Relaxed structures from a DFT study of a free-standing (-111) film of 6 cation layers cut from monoclinic (P21/c) Hf0.5Zr0.5O2; Hf and Zr in alternate planes, with 2 H2O taken up on each face, doped with 1 Ti for Hf per 44 Å² cell

They can include metastable forms, forms that only their symmetry keeps from distorting, and reference structures, such as a clean host or a free molecule. Many lattices were held, and may come from another functional. Learned potentials proposed many of the starting structures, and made any amorphous part.

A film (8 H, 11 Hf, 52 O, 1 Ti and 12 Zr atoms), relaxed in r2SCAN+rVV10:
84
Lattice="6.7262 0 0 3.2387 6.5365 0 0 0 34.9" pbc="T T F"
H 1.575 0.757 7.006
H 5.046 0.196 7.22
H 3.819 1.175 7.241
O 4.829 1.137 7.301
O 2.23 1.194 7.557
H 8.385 3.478 7.799
O 8.451 4.33 8.26
O 5.55 3.608 8.821
O 0.144 0.078 8.98
Zr 3.625 4.497 9.353
Hf 5.378 1.576 9.464
O 3.423 2.454 9.48
Zr 2.064 0.898 9.631
O 7.26 6.493 9.631
Hf 7.04 4.504 9.946
O 7.33 2.328 10.234
O 5.133 5.44 10.523
O 2.292 4.605 10.84
O 5.162 1.845 11.488
O 2.353 1.152 11.892
O 6.849 4.27 12.071
Zr 7.104 2.05 12.39
O 0.19 0.014 12.574
Hf 5.361 5.684 12.68
O 4.076 4.089 12.918
Zr 8.837 5 12.853
Hf 3.863 2.07 13.077
O 7.324 6.415 13.419
O 1.887 2.994 13.624
O 5.796 2.184 13.974
O 5.146 6.051 14.678
O 9.092 5.271 15.054
O 3.619 1.856 15.227
Zr 7.101 6.186 15.572
O 6.915 4.144 15.68
Hf 2.128 3.258 15.815
Zr 5.605 2.59 15.979
O 7.561 1.688 16.1
Hf 3.855 6.203 16.261
O 4.094 4.008 16.565
O 5.375 0.584 16.783
O 5.794 6.301 17.152
O 1.911 3.647 17.808
O 5.857 2.862 18.206
O 3.616 5.991 18.4
Zr 3.869 3.781 18.712
O 3.678 1.742 18.851
Hf 5.614 0.858 18.988
Zr 2.364 0.193 19.151
O 7.56 5.821 19.254
Hf 7.354 3.797 19.399
O 0.853 1.606 19.742
O 5.379 4.715 19.934
O 2.557 3.912 20.281
O 5.4 1.204 20.99
O 2.621 0.447 21.369
O 7.113 3.58 21.54
Zr 7.346 1.375 21.901
O 3.678 5.879 22.029
Hf 5.616 4.973 22.101
O 4.315 3.406 22.337
Zr 2.369 4.307 22.296
Hf 4.11 1.389 22.579
O 7.563 5.704 22.923
O 2.157 2.303 23.101
O 6.021 1.606 23.466
O 5.369 5.294 24.123
O 2.656 4.569 24.461
O 3.853 1.09 24.708
Zr 7.411 5.458 25.065
Hf 2.482 2.566 25.304
O 1.079 0.868 25.351
O 7.262 3.446 25.376
Zr 5.805 1.855 25.511
Ti 4.142 5.569 25.459
O 4.333 3.346 25.921
O 8.919 6.363 26.129
O 5.797 5.637 26.646
H 5.808 6.521 27.063
O 2.291 2.061 27.316
O 6.425 2.246 27.691
H 7.432 2.164 27.708
H 6.244 3.191 27.798
H 2.947 2.461 27.894

A film (8 H, 11 Hf, 52 O, 1 Ti and 12 Zr atoms), relaxed in r2SCAN+rVV10:
84
Lattice="6.7262 0 0 3.2387 6.5365 0 0 0 34.9" pbc="T T F"
H 1.563 0.75 6.998
H 5.034 0.182 7.209
H 3.81 1.163 7.233
O 4.819 1.122 7.293
O 2.218 1.186 7.549
H 8.379 3.455 7.795
O 8.443 4.308 8.254
O 5.541 3.589 8.815
O 0.136 0.059 8.972
Zr 3.616 4.478 9.347
Hf 5.369 1.557 9.457
O 3.415 2.436 9.478
Zr 2.055 0.879 9.622
O 7.25 6.474 9.618
Hf 7.031 4.485 9.939
O 7.321 2.309 10.228
O 5.125 5.421 10.516
O 2.282 4.589 10.833
O 5.154 1.821 11.481
O 2.344 1.131 11.885
O 6.84 4.249 12.064
Zr 7.096 2.028 12.382
O 3.42 6.53 12.572
Hf 5.353 5.663 12.675
Zr 8.828 4.979 12.847
O 4.067 4.067 12.909
Hf 3.855 2.048 13.071
O 7.316 6.393 13.413
O 1.879 2.972 13.618
O 5.787 2.165 13.968
O 5.139 6.026 14.674
O 9.086 5.247 15.05
O 3.612 1.832 15.222
Zr 7.094 6.162 15.567
O 6.909 4.12 15.677
Hf 2.121 3.234 15.81
Zr 5.598 2.566 15.974
O 0.829 1.664 16.094
Hf 3.848 6.178 16.258
O 4.089 3.984 16.56
O 5.369 0.559 16.78
O 5.788 6.274 17.148
O 1.906 3.625 17.803
O 5.854 2.836 18.202
O 3.611 5.967 18.398
Zr 3.867 3.754 18.708
O 3.673 1.714 18.842
Hf 5.608 0.834 18.988
Zr 2.362 0.163 19.149
O 7.559 5.795 19.254
Hf 7.35 3.772 19.394
O 0.849 1.581 19.74
O 5.374 4.686 19.929
O 2.558 3.872 20.278
O 5.389 1.191 20.991
O 2.628 0.412 21.362
O 7.111 3.572 21.54
Zr 7.341 1.343 21.885
O 3.677 5.85 22.027
Hf 5.621 4.951 22.113
Zr 2.358 4.279 22.29
O 4.315 3.389 22.386
Hf 4.093 1.36 22.594
O 7.596 5.701 22.96
O 2.133 2.263 23.08
O 6.027 1.566 23.467
O 5.453 5.387 24.1
O 2.612 4.513 24.423
O 3.829 1.126 24.72
Ti 7.419 5.398 24.963
O 7.191 3.578 25.2
Hf 2.416 2.561 25.302
O 1.025 1.013 25.538
Zr 5.766 1.843 25.479
Zr 4.121 5.485 25.556
O 4.318 3.373 25.958
O 8.796 6.299 26.01
O 6.072 5.583 26.597
H 6.233 6.41 27.07
O 2.191 2.452 27.357
O 6.359 2.432 27.606
H 6.117 3.371 27.629
H 7.375 2.425 27.665
H 2.839 2.903 27.902

A film (8 H, 11 Hf, 52 O, 1 Ti and 12 Zr atoms), relaxed in r2SCAN+rVV10:
84
Lattice="6.7262 0 0 3.2387 6.5365 0 0 0 34.8" pbc="T T F"
H 1.579 0.76 6.996
H 5.049 0.193 7.205
H 3.826 1.175 7.228
O 4.835 1.134 7.287
O 2.235 1.196 7.547
H 8.394 3.468 7.789
O 8.458 4.321 8.248
O 5.557 3.601 8.809
O 0.151 0.071 8.967
Zr 3.632 4.49 9.341
Hf 5.385 1.569 9.452
O 3.43 2.448 9.472
Zr 2.071 0.891 9.619
O 7.266 6.486 9.615
Hf 7.047 4.497 9.933
O 7.336 2.321 10.223
O 5.14 5.433 10.511
O 2.298 4.601 10.828
O 5.169 1.835 11.476
O 2.36 1.144 11.881
O 6.856 4.262 12.058
Zr 7.111 2.041 12.377
O 0.196 0.006 12.565
Hf 5.367 5.676 12.669
Zr 8.843 4.991 12.842
O 4.082 4.08 12.905
Hf 3.87 2.062 13.065
O 7.33 6.406 13.408
O 1.893 2.986 13.612
O 5.802 2.177 13.962
O 5.152 6.041 14.666
O 9.099 5.261 15.043
O 3.626 1.847 15.216
Zr 7.107 6.177 15.559
O 6.923 4.135 15.671
Hf 2.134 3.248 15.804
Zr 5.612 2.58 15.967
O 0.842 1.679 16.088
Hf 3.861 6.193 16.25
O 4.102 3.998 16.555
O 5.382 0.574 16.772
O 5.801 6.292 17.139
O 1.919 3.636 17.798
O 5.867 2.851 18.195
O 3.624 5.982 18.39
Zr 3.879 3.77 18.7
O 3.686 1.731 18.837
Hf 5.621 0.849 18.98
Zr 2.374 0.181 19.139
O 7.569 5.81 19.241
Hf 7.364 3.786 19.39
O 0.861 1.594 19.734
O 5.388 4.703 19.919
O 2.569 3.899 20.271
O 5.403 1.202 20.981
O 2.635 0.426 21.351
O 7.126 3.578 21.537
Zr 7.348 1.351 21.883
Hf 5.639 4.969 22.092
O 3.692 5.863 22.055
O 4.333 3.4 22.331
Zr 2.385 4.274 22.289
Hf 4.106 1.391 22.581
O 7.627 5.726 22.91
O 2.152 2.266 23.063
O 6.025 1.586 23.467
O 5.464 5.303 24.099
O 2.641 4.43 24.461
O 3.839 1.182 24.728
Zr 7.461 5.449 25.02
Ti 2.308 2.409 25.231
O 1.151 0.998 25.349
O 7.272 3.435 25.294
Zr 5.818 1.904 25.488
Hf 4.139 5.389 25.565
O 4.461 3.421 26.043
O 8.988 6.376 26.084
O 5.99 5.682 26.677
H 2.805 0.041 27.052
O 2.395 2.246 27.149
H 3.161 2.751 27.455
O 6.519 2.271 27.67
H 7.519 2.268 27.656
H 6.273 3.197 27.804

A film (8 H, 11 Hf, 52 O, 1 Ti and 12 Zr atoms), relaxed in r2SCAN+rVV10:
84
Lattice="6.7262 0 0 3.2387 6.5365 0 0 0 35.1" pbc="T T F"
H 1.54 0.814 6.999
H 5.011 0.227 7.195
H 3.794 1.216 7.226
O 4.803 1.169 7.283
O 2.197 1.249 7.549
H 8.372 3.475 7.796
O 8.431 4.333 8.248
O 5.527 3.621 8.811
O 0.124 0.094 8.962
Zr 3.601 4.513 9.341
Hf 5.356 1.59 9.453
O 3.403 2.471 9.485
Zr 2.042 0.914 9.619
O 7.234 6.506 9.6
Hf 7.017 4.518 9.931
O 7.307 2.342 10.226
O 5.111 5.456 10.51
O 8.992 4.633 10.826
O 5.142 1.842 11.479
O 2.331 1.161 11.883
O 6.828 4.282 12.057
Zr 7.082 2.06 12.379
O 0.17 0.026 12.579
Hf 5.34 5.694 12.67
Zr 8.817 5.007 12.842
O 4.051 4.096 12.889
Hf 3.842 2.08 13.067
O 7.305 6.423 13.412
O 1.866 3.004 13.614
O 5.772 2.211 13.963
O 5.13 6.034 14.671
O 9.076 5.269 15.048
O 3.6 1.861 15.217
Zr 7.086 6.189 15.558
O 6.902 4.149 15.702
Hf 2.109 3.259 15.815
Zr 5.588 2.589 15.974
O 7.54 1.686 16.07
Hf 3.836 6.204 16.254
O 4.08 4.007 16.57
O 5.356 0.586 16.775
O 5.775 6.328 17.134
O 1.903 3.606 17.815
O 5.846 2.846 18.211
O 3.603 5.987 18.391
Zr 3.856 3.771 18.717
O 3.672 1.736 18.901
Hf 5.6 0.849 18.997
Zr 2.362 0.164 19.133
O 7.543 5.805 19.199
Hf 7.337 3.794 19.406
O 0.861 1.59 19.739
O 5.365 4.706 19.933
O 2.541 3.95 20.285
O 5.413 1.131 21.009
O 2.623 0.391 21.365
O 7.096 3.561 21.534
Zr 7.382 1.334 21.844
Hf 5.612 4.935 22.161
O 3.696 5.86 22.15
O 4.312 3.363 22.313
Zr 2.366 4.257 22.313
Hf 4.052 1.365 22.589
O 7.595 5.675 22.945
O 2.128 2.274 23.033
O 6.039 1.64 23.454
O 5.451 5.158 24.189
O 2.671 4.449 24.506
O 3.83 1.106 24.645
Zr 7.387 5.428 25.063
Ti 6.068 1.757 25.234
O 1.092 0.936 25.352
O 7.272 3.346 25.508
Zr 2.496 2.498 25.562
Hf 4.059 5.475 25.689
O 5.684 0.027 26.005
O 4.716 3.079 25.986
O 5.954 5.629 26.694
H 4.881 3.284 26.916
O 3.025 4.313 27.154
H 6.006 6.515 27.154
O 2.601 1.615 27.403
H 9.056 4.777 27.629
H 2.992 2.145 28.101

A film (8 H, 11 Hf, 52 O, 1 Ti and 12 Zr atoms), relaxed in r2SCAN+rVV10:
84
Lattice="6.7262 0 0 3.2387 6.5365 0 0 0 34.8" pbc="T T F"
H 1.551 0.793 6.998
H 5.02 0.207 7.2
H 3.803 1.196 7.23
O 4.812 1.149 7.287
O 2.207 1.227 7.549
H 8.38 3.462 7.797
O 8.44 4.319 8.25
O 5.538 3.606 8.809
O 0.133 0.077 8.965
Zr 3.613 4.497 9.34
Hf 5.366 1.575 9.453
O 3.413 2.455 9.479
Zr 2.052 0.899 9.62
O 7.245 6.491 9.608
Hf 7.028 4.502 9.932
O 7.317 2.327 10.224
O 5.121 5.439 10.51
O 9.005 4.61 10.827
O 5.151 1.838 11.477
O 2.341 1.15 11.881
O 6.838 4.267 12.059
Zr 7.092 2.047 12.379
O 0.179 0.011 12.566
Hf 5.35 5.681 12.665
Zr 8.826 4.995 12.841
O 4.064 4.085 12.899
Hf 3.851 2.068 13.066
O 7.314 6.413 13.405
O 1.875 2.991 13.615
O 5.784 2.185 13.962
O 5.137 6.042 14.662
O 9.085 5.264 15.041
O 3.608 1.856 15.215
Zr 7.093 6.184 15.552
O 6.91 4.142 15.677
Hf 2.118 3.255 15.812
Zr 5.595 2.589 15.967
O 7.553 1.686 16.088
Hf 3.845 6.2 16.243
O 4.086 4.006 16.558
O 5.366 0.583 16.761
O 5.784 6.305 17.126
O 1.915 3.639 17.816
O 5.85 2.858 18.186
O 3.606 5.983 18.378
Zr 3.865 3.773 18.702
O 3.665 1.744 18.835
Hf 5.61 0.854 18.963
Zr 2.356 0.187 19.12
O 7.553 5.82 19.227
Hf 7.344 3.795 19.399
O 0.857 1.6 19.706
O 5.376 4.707 19.881
O 2.556 3.948 20.33
O 5.393 1.255 20.94
O 2.584 0.424 21.341
O 7.125 3.553 21.502
Zr 7.346 1.382 21.867
O 3.597 5.83 22.011
Zr 5.64 4.942 22.065
Ti 2.458 4.314 22.2
O 4.245 3.429 22.295
Hf 4.092 1.386 22.516
O 7.667 5.683 22.787
O 2.161 2.34 22.999
O 6.006 1.654 23.402
O 5.466 5.308 24.043
O 2.636 4.519 24.321
O 3.875 1.097 24.633
Zr 7.459 5.444 24.917
Hf 2.436 2.536 25.205
O 1.076 0.96 25.282
O 7.246 3.468 25.322
Zr 5.843 1.855 25.449
Hf 4.121 5.465 25.509
O 4.325 3.363 25.905
O 8.947 6.341 26.069
O 5.941 5.658 26.619
H 2.748 0.004 27.031
O 2.31 2.095 27.25
O 6.458 2.248 27.635
H 7.47 2.177 27.64
H 6.279 3.193 27.745
H 2.97 2.524 27.802

A film (8 H, 11 Hf, 52 O, 1 Ti and 12 Zr atoms), relaxed in r2SCAN+rVV10:
84
Lattice="6.7262 0 0 3.2387 6.5365 0 0 0 34.8" pbc="T T F"
H 1.568 0.79 6.982
H 5.036 0.215 7.187
H 3.814 1.2 7.215
O 4.824 1.156 7.272
O 2.223 1.227 7.534
H 8.388 3.48 7.778
O 8.451 4.334 8.235
O 5.549 3.619 8.795
O 0.144 0.09 8.951
Zr 3.623 4.509 9.327
Hf 5.376 1.587 9.437
O 3.423 2.467 9.463
Zr 2.063 0.909 9.605
O 7.256 6.503 9.595
Hf 7.039 4.515 9.918
O 7.329 2.339 10.209
O 5.132 5.451 10.496
O 9.015 4.624 10.813
O 5.162 1.846 11.461
O 2.352 1.159 11.866
O 6.848 4.279 12.043
Zr 7.103 2.058 12.362
O 0.191 0.024 12.559
Hf 5.361 5.692 12.654
Zr 8.836 5.009 12.828
O 4.073 4.096 12.883
Hf 3.862 2.078 13.05
O 7.324 6.423 13.395
O 1.886 3.003 13.596
O 5.793 2.201 13.944
O 5.15 6.041 14.653
O 9.094 5.272 15.032
O 3.62 1.862 15.2
Zr 7.099 6.19 15.55
O 6.918 4.149 15.672
Hf 2.127 3.261 15.791
Zr 5.608 2.589 15.95
O 7.558 1.688 16.049
Hf 3.861 6.208 16.234
O 4.097 4.009 16.544
O 5.376 0.587 16.76
O 5.796 6.327 17.127
O 1.913 3.604 17.791
O 5.867 2.842 18.18
O 3.619 5.996 18.367
Zr 3.872 3.768 18.676
O 3.693 1.74 18.876
Hf 5.626 0.842 18.964
Zr 2.355 0.196 19.146
O 7.561 5.811 19.236
Hf 7.343 3.775 19.39
O 0.85 1.588 19.79
O 5.364 4.706 19.894
O 2.558 3.944 20.243
O 5.463 1.219 20.974
O 2.62 0.415 21.312
O 7.085 3.579 21.506
Ti 7.255 1.28 21.868
O 3.658 5.971 22.016
Hf 5.619 4.985 22.059
Zr 2.305 4.253 22.233
O 4.274 3.433 22.315
Zr 4.085 1.398 22.496
O 7.582 5.708 22.854
O 2.064 2.243 22.986
O 6.091 1.593 23.357
O 5.418 5.304 24.066
O 2.592 4.5 24.387
O 3.886 1.129 24.638
Zr 7.4 5.455 24.978
Hf 2.415 2.512 25.241
O 7.214 3.462 25.317
O 1.065 0.953 25.37
Zr 5.845 1.852 25.425
Hf 4.094 5.447 25.535
O 4.312 3.36 25.931
O 8.912 6.349 26.08
O 5.921 5.65 26.659
H 5.96 6.524 27.086
O 2.287 2.142 27.288
O 6.407 2.254 27.627
H 7.415 2.202 27.658
H 6.201 3.193 27.732
H 2.957 2.583 27.818

A film (8 H, 11 Hf, 52 O, 1 Ti and 12 Zr atoms), relaxed in r2SCAN+rVV10:
84
Lattice="6.7262 0 0 3.2387 6.5365 0 0 0 35.2" pbc="T T F"
H 1.565 0.729 6.988
H 5.038 0.162 7.196
H 3.815 1.143 7.22
O 4.824 1.102 7.28
O 2.222 1.165 7.537
H 8.383 3.437 7.779
O 8.447 4.291 8.236
O 5.546 3.571 8.8
O 0.14 0.041 8.958
Zr 3.621 4.46 9.33
Hf 5.374 1.539 9.444
O 3.419 2.417 9.46
Zr 2.06 0.861 9.61
O 7.256 6.456 9.609
Hf 7.037 4.466 9.923
O 7.326 2.292 10.213
O 5.129 5.403 10.5
O 2.288 4.567 10.818
O 5.158 1.812 11.467
O 2.349 1.119 11.87
O 6.846 4.235 12.049
Zr 7.101 2.014 12.37
O 3.424 6.515 12.548
Hf 5.358 5.65 12.655
Zr 8.833 4.965 12.83
O 4.073 4.055 12.897
Hf 3.858 2.037 13.056
O 7.321 6.382 13.393
O 1.883 2.96 13.606
O 5.794 2.148 13.954
O 5.142 6.024 14.65
O 9.091 5.238 15.031
O 3.615 1.828 15.205
Zr 7.1 6.157 15.542
O 6.916 4.114 15.657
Hf 2.125 3.229 15.803
Zr 5.601 2.565 15.957
O 0.836 1.661 16.092
Hf 3.852 6.172 16.234
O 4.091 3.98 16.544
O 5.373 0.557 16.752
O 5.793 6.262 17.118
O 1.917 3.636 17.805
O 5.854 2.844 18.175
O 3.612 5.96 18.371
Zr 3.87 3.751 18.692
O 3.668 1.718 18.792
Hf 5.614 0.835 18.95
Zr 2.36 0.17 19.109
O 7.565 5.803 19.246
Hf 7.348 3.774 19.389
O 0.858 1.584 19.682
O 5.382 4.689 19.875
O 2.568 3.882 20.326
O 5.386 1.293 20.919
O 2.585 0.43 21.32
O 7.125 3.542 21.497
Zr 7.353 1.382 21.846
O 3.584 5.809 21.918
Zr 5.638 4.941 22.05
Ti 2.463 4.32 22.183
O 4.269 3.43 22.348
Hf 4.092 1.379 22.504
O 7.657 5.686 22.752
O 2.16 2.337 22.991
O 6.032 1.523 23.399
O 5.42 5.485 23.993
O 2.649 4.562 24.289
O 3.867 1.135 24.632
Zr 7.46 5.485 24.875
O 7.176 3.479 25.077
Hf 2.426 2.603 25.174
Zr 5.846 1.885 25.429
O 1.141 1.023 25.485
Hf 4.122 5.503 25.498
O 4.342 3.37 25.872
O 8.95 6.365 26.016
O 5.971 5.544 26.583
H 6.165 4.717 27.04
O 2.012 3.129 27.18
O 6.468 2.258 27.6
H 7.458 2.63 27.577
H 2.754 3.09 27.786
H 5.937 2.772 28.212

A film (8 H, 11 Hf, 52 O, 1 Ti and 12 Zr atoms), relaxed in r2SCAN+rVV10:
84
Lattice="6.7262 0 0 3.2387 6.5365 0 0 0 34.8" pbc="T T F"
H 1.566 0.79 6.977
H 5.031 0.221 7.183
H 3.808 1.203 7.209
O 4.818 1.162 7.266
O 2.219 1.228 7.529
H 8.382 3.491 7.78
O 8.444 4.345 8.237
O 5.539 3.631 8.796
O 0.138 0.097 8.948
Zr 3.613 4.519 9.331
Hf 5.37 1.596 9.428
O 3.414 2.475 9.46
Zr 2.057 0.916 9.601
O 7.248 6.512 9.588
Hf 7.03 4.526 9.921
O 7.323 2.349 10.202
O 5.123 5.46 10.504
O 9.006 4.635 10.818
O 5.156 1.845 11.45
O 2.344 1.163 11.865
O 6.837 4.288 12.042
Zr 7.098 2.071 12.352
O 0.182 0.033 12.545
Hf 5.341 5.695 12.66
Zr 8.831 5.025 12.837
O 4.066 4.101 12.875
Hf 3.854 2.084 13.035
O 7.294 6.416 13.407
O 1.884 3.019 13.584
O 5.787 2.208 13.921
O 5.087 6.044 14.68
O 9.143 5.318 15.049
O 3.606 1.853 15.168
Zr 7.116 6.19 15.543
O 6.942 4.139 15.626
Hf 2.167 3.302 15.761
Zr 5.59 2.595 15.924
O 0.846 1.616 16.023
Ti 3.93 6.309 16.171
O 4.1 3.996 16.489
O 5.365 0.616 16.711
O 5.734 6.31 17.052
O 1.899 3.607 17.738
O 5.858 2.869 18.129
O 3.612 6.013 18.243
Zr 3.867 3.805 18.606
O 3.672 1.754 18.766
Hf 5.61 0.856 18.884
Zr 2.344 0.21 19.06
O 7.538 5.824 19.115
Hf 7.34 3.808 19.322
O 0.84 1.603 19.662
O 5.361 4.735 19.843
O 2.546 3.956 20.184
O 5.39 1.187 20.902
O 2.611 0.445 21.276
O 7.101 3.582 21.452
Zr 7.333 1.365 21.815
Hf 5.611 4.982 22.027
O 3.673 5.878 21.985
O 4.305 3.406 22.247
Zr 2.359 4.295 22.197
Hf 4.103 1.389 22.491
O 7.579 5.72 22.817
O 2.143 2.289 23.006
O 6.012 1.61 23.389
O 5.418 5.294 24.038
O 2.592 4.517 24.368
O 3.859 1.113 24.639
Zr 7.399 5.457 24.955
Hf 2.414 2.523 25.237
O 1.056 0.957 25.329
O 7.213 3.465 25.313
Zr 5.82 1.853 25.435
Hf 4.092 5.46 25.515
O 4.301 3.364 25.921
O 8.909 6.349 26.077
O 5.915 5.655 26.637
H 5.955 6.534 27.057
O 2.287 2.11 27.279
O 6.412 2.259 27.634
H 7.42 2.19 27.657
H 6.225 3.203 27.737
H 2.951 2.543 27.823

A film (8 H, 11 Hf, 52 O, 1 Ti and 12 Zr atoms), relaxed in r2SCAN+rVV10:
84
Lattice="6.7262 0 0 3.2387 6.5365 0 0 0 34.8" pbc="T T F"
H 1.542 0.79 6.983
H 5.006 0.204 7.181
H 3.789 1.193 7.213
O 4.799 1.146 7.268
O 2.197 1.225 7.536
H 8.37 3.457 7.784
O 8.429 4.315 8.236
O 5.525 3.603 8.795
O 0.123 0.074 8.95
Zr 3.6 4.493 9.328
Hf 5.355 1.571 9.434
O 3.401 2.451 9.468
Zr 2.041 0.892 9.606
O 7.233 6.487 9.587
Hf 7.015 4.5 9.919
O 7.307 2.324 10.209
O 5.108 5.435 10.5
O 8.992 4.613 10.813
O 5.14 1.821 11.458
O 2.33 1.139 11.866
O 6.824 4.265 12.044
Zr 7.081 2.041 12.358
O 0.172 0.008 12.57
Hf 5.338 5.675 12.664
Zr 8.813 4.993 12.828
O 4.051 4.079 12.884
Hf 3.838 2.061 13.045
O 7.301 6.406 13.401
O 1.862 2.987 13.587
O 5.769 2.191 13.933
O 5.138 6.024 14.675
O 9.07 5.256 15.025
O 3.594 1.839 15.19
Zr 7.08 6.17 15.55
O 6.891 4.139 15.668
Hf 2.109 3.242 15.778
Zr 5.583 2.575 15.935
O 7.538 1.675 16.047
Hf 3.829 6.192 16.247
O 4.087 3.991 16.517
O 5.355 0.573 16.721
O 5.774 6.34 17.192
O 1.895 3.656 17.749
O 5.814 2.824 18.175
O 3.592 5.936 18.333
Zr 3.865 3.786 18.665
O 3.591 1.679 18.825
Zr 5.623 0.805 18.939
Ti 2.45 0.201 19.049
O 7.487 5.822 19.185
Hf 7.326 3.776 19.325
O 0.933 1.533 19.621
O 5.376 4.766 19.823
O 2.536 3.935 20.192
O 5.438 1.202 20.907
O 2.654 0.436 21.25
O 7.113 3.553 21.439
Zr 0.677 1.342 21.78
Hf 5.638 4.983 21.993
O 3.695 5.865 21.975
O 4.331 3.395 22.216
Zr 2.384 4.282 22.204
Hf 4.136 1.381 22.489
O 7.608 5.706 22.8
O 2.177 2.272 22.999
O 6.053 1.592 23.373
O 5.446 5.284 24.015
O 2.621 4.499 24.357
O 3.891 1.1 24.625
Zr 7.425 5.443 24.942
Hf 2.447 2.508 25.234
O 1.092 0.943 25.322
O 7.248 3.452 25.303
Zr 5.857 1.838 25.411
Hf 4.125 5.445 25.496
O 4.334 3.352 25.905
O 8.94 6.334 26.057
O 5.947 5.642 26.619
H 5.986 6.52 27.04
O 2.325 2.09 27.272
O 6.441 2.24 27.618
H 7.446 2.169 27.647
H 6.255 3.184 27.72
H 2.991 2.521 27.817
